Computed values

wurtzite GaAs, uniaxial [0001] strain of +1.5%, laterally clamped by r2SCAN => computed lowest direct bandgap 0.774 eV; vs lab value: unstrained GaAs (sphalerite, F-43m): band gap = 1.42 eV (298 K)
ε-TiH2 (I4/mmm), (001)-plane biaxial strain: -1.6% by r2SCAN => electronic density of states near the Fermi level (within about 0.2 eV) 0.469 states/eV per atom, average Fermi velocity 2.130 10⁵ m/s, elastic strain energy 2.426 meV/atom, average in-plane stress (tensile positive) -2.171 GPa